Calculated properties

the reaction Rh(acac)3* → Rh(acac)2* + acac* on Rh(211) precovered with 0.6 CH3 per nm², 1.78 nm² cell, acac: acetylacetonate; harmonic transition-state theory on rev-vdW-DF2 (remark: this method missed its lab check on clean surfaces' barriers; any barrier to entering the layer is left out; DFT didn't follow the whole path; may be too fast, as any rise to the separated fragments isn't counted); log10 of the unblocked reaction probability per gas-surface encounter at 300 °C (no blocking by the layer): 0.0
CH3CH2I(ads) → CH3CHI(ads) + H(ads) on Mo(110) at an O precoverage of 10.7 nm⁻², 1.12 nm² of surface per periodic cell; harmonic transition-state theory on r2SCAN+rVV10//rev-vdW-DF2 (remark: the same calculation in rev-vdW-DF2 missed its lab check on clean surfaces' barriers; the layer has a lower arrangement that the search missed; the layer rearranges into a higher form than its reference, and a lower one may exist; any barrier to entering the layer is left out; further bonds break past the saddle); log10 of the unblocked reaction probability per gas-surface encounter at 300 °C (no blocking by the layer): -2.2
SiH4(ads) → SiH3(ads) + H(ads) on Ir(211) at a F precoverage of 14.6 nm⁻², 1.09 nm² of surface per periodic cell; harmonic transition-state theory on RPBE//rev-vdW-DF2 (remark: the layer has a lower arrangement that the search missed; counts from the reactant's rearranged layer; the top may be too high, as its layer is in a higher form than the reactant's; the barrier may be too low, as DFT didn't follow the whole path; any barrier to entering the layer is left out); log10 of the unblocked reaction probability per gas-surface encounter at 300 °C (no blocking by the layer): -18.8
Al(CH3)2Cl* → Al(CH3)2* + Cl* on I-precovered Al/Sc-terminated Al3Sc(111) (5.2 I/nm²), 1.16 nm² of surface per periodic cell; harmonic transition-state theory on RPBE//rev-vdW-DF2 (remark: the saddle has no imaginary mode on a rigid slab; any barrier to entering the layer is left out; may be too fast, as any rise to the separated fragments isn't counted); log10 of the unblocked reaction probability per gas-surface encounter at 300 °C (no blocking by the layer): -10.6
reaction Ru(PhEt)(chd)* → Ru(cyclo[C(CH2CH2)CHCHCHCHCH])(chd)* + H* on Ru(10-15) precovered with 5.9 CO per nm², 1.69 nm² cell, PhEt: ethylbenzene, chd: 1,3-cyclohexadiene; harmonic transition-state theory on optB88-vdW//rev-vdW-DF2 (remark: the same calculation in rev-vdW-DF2 missed its lab check on clean surfaces' barriers; may be too fast, as any rise to the separated fragments isn't counted); log10 of the unblocked reaction probability per gas-surface encounter at 300 °C (no blocking by the layer): 0.0
reaction CuCl* → Cu* + Cl* on Al-terminated θ-CuAl2(001) precovered with 6.2 C2H5 per nm², 1.46 nm² of surface per periodic cell; harmonic transition-state theory on r2SCAN+rVV10//rev-vdW-DF2 (remark: the same calculation in rev-vdW-DF2 missed its lab check on clean surfaces' barriers; the layer has a lower arrangement that the search missed; the surface itself rearranges; any barrier to entering the layer is left out); log10 of the unblocked reaction probability per gas-surface encounter at 300 °C (no blocking by the layer): 0.0
Cl transfer from adsorbed SiH2Cl2 to the surface, leaving adsorbed SiH2Cl, on Si-terminated C54-TiSi2(111) already bearing 4.4 CH3CH(CH3)O per square nanometer, 1.36 nm² of surface per periodic cell; harmonic transition-state theory on rev-vdW-DF2 (remark: this method missed its lab check on clean surfaces' barriers; the layer has a lower arrangement that the search missed; the surface itself rearranges; counts from the reactant's rearranged layer; the top may be too high, as its layer is in a higher form than the reactant's; the search may have missed a lower arrangement of the layer; getting through the layer probably has a higher barrier); log10 of the unblocked reaction probability per gas-surface encounter at 300 °C (no blocking by the layer): -14.0
the reaction H2* → 2 H* on Al-terminated γ-TiAl(110) precovered with 10.2 CH3 per nm², 1.37 nm² cell; harmonic transition-state theory on optB88-vdW//rev-vdW-DF2 (remark: the same calculation in rev-vdW-DF2 missed its lab check on clean surfaces' barriers; the layer has a lower arrangement that the search missed; the surface itself rearranges; counts from the reactant's rearranged layer; may include a further rebuilding of the surface); log10 of the unblocked reaction probability per gas-surface encounter at 300 °C (no blocking by the layer): -12.8
reaction Ni(iPr-dad)2* → Ni(CH3CH(CH3)NCHCHNC(CH3)CH3)(iPr-dad)* + H* on Ni/Si-terminated NiSi(111) precovered with 3.9 Cl per nm², 1.54 nm² cell, iPr-dad: 1,4-diisopropyl-1,4-diazabutadiene; harmonic transition-state theory on optB88-vdW//rev-vdW-DF2 (remark: the same calculation in rev-vdW-DF2 missed its lab check on clean surfaces' barriers; the layer rearranges into a higher form than its reference, and a lower one may exist; the search may have missed a lower arrangement of the layer; any barrier to entering the layer is left out; may be too fast, as any rise to the separated fragments isn't counted); log10 of the unblocked reaction probability per gas-surface encounter at 300 °C (no blocking by the layer): 0.0
SiH3N(CH3)2* → SiH2N(CH3)2* + H* over Si-terminated NiSi2(111) in the presence of 1.7 PF3 per nm², 1.15 nm² of surface per periodic cell; harmonic transition-state theory on optB88-vdW//rev-vdW-DF2 (remark: the same calculation in rev-vdW-DF2 missed its lab check on clean surfaces' barriers; the barrier may be too high, as the path starts above the reactants' lowest state; the saddle has no imaginary mode on a rigid slab; any barrier to entering the layer is left out; may be too fast, as any rise to the separated fragments isn't counted); log10 of the unblocked reaction probability per gas-surface encounter at 300 °C (no blocking by the layer): -0.1
reaction Ru(acac)2(CO)2* → Ru(acac)(CO)2* + acac* on Al-terminated RuAl(100) precovered with 4.3 C2H5 per nm², 1.61 nm² cell, acac: acetylacetonate; harmonic transition-state theory on rev-vdW-DF2 (remark: this method missed its lab check on clean surfaces' barriers; any barrier to entering the layer is left out; only an estimate, as no saddle converged; may be too fast, as any rise to the separated fragments isn't counted); log10 of the unblocked reaction probability per gas-surface encounter at 300 °C (no blocking by the layer): 0.0
the reaction Si2H6* → SiH3SiH2* + H* on Co/Si-terminated CoSi(100) precovered with 3.2 Me-amd per nm², 1.56 nm² cell, Me-amd: N,N'-dimethylacetamidinate; harmonic transition-state theory on optB88-vdW//rev-vdW-DF2 (remark: the same calculation in rev-vdW-DF2 missed its lab check on clean surfaces' barriers; the layer has a lower arrangement that the search missed); log10 of the unblocked reaction probability per gas-surface encounter at 300 °C (no blocking by the layer): 0.0